Computed values

- a-InGaZnO (In:Ga:Zn = 2:1:3), O atom (bonded to 2 In, 1 Ga and 1 Zn; 3.74 Å from the defect) at interstitial H (charge -1; as H on metal; nearest metals In at 1.9 Å, In at 2.0 Å, In at 3.0 Å, Zn at 3.5 Å and Zn at 3.6 Å): HSE06 on r2SCAN geometries (remark: such values missed their lab check; a learned potential made the glass; usually not the lowest form at this charge; includes a lasting rearrangement of the glass) C_Q(¹⁷O) -1.86 MHz
- a-InGaZnO (In:Ga:Zn = 1:2:1), O vacancy holding one H (charge 0; as H on metal; the missing O was bonded to 1 In, 1 Ga and 1 Zn; nearest metals Zn at 1.7 Å, Ga at 2.0 Å, In at 2.6 Å, Ga at 3.1 Å and Ga at 3.3 Å): LAK on r2SCAN geometries (remark: not checked against measurements; a learned potential made the glass; it may ionize in a larger cell; this form is never the stable one in HSE06) standard deviation σ of the entire In, Ga and H hyperfine pattern in ESR 171.8 mT, square root of the second central moment of the full EPR spectrum due to In, Ga and H hyperfine interactions without the nucleus contributing most 107.1 mT, spin-density participation ratio normalised to a cell of about 170 atoms 0.032
- In-Ga-O in the amorphous phase (In:Ga at. ratio 3:1), O atom (bonded to 4 In; 3.89 Å from the defect) at an O vacancy holding two H (charge 0; as two H on metals; the missing O was bonded to 2 In and 2 Ga; nearest metals Ga at 1.8 Å, In at 2.3 Å, Ga at 2.5 Å, In at 2.6 Å and Ga at 3.5 Å): r2SCAN (remark: not checked against measurements; a learned potential made the glass; with the core hole its sign may differ) initial-state chemical shift of the O 1s binding energy from its mean in the defect-free film 0.26 eV, initial-state O 1s core-level binding energy shift relative to the same atom in the defect-free structure 0.01 eV
- Ti$_2$CN in I4$_1$/amd, diffusion of the La$_\text{Ti}$-V$_\text{Ti}$ complex, an ordered alloy: r2SCAN Q$_{Bader}$(La), lowest-energy state 1.58 e, μ(La) in the lowest-energy state 0 μB, defect relaxation volume in the ground state 16.3 Å^3, closest La-N contact in the lowest-energy structure 2.24 Å, closest La-C contact in the lowest-energy structure 2.27 Å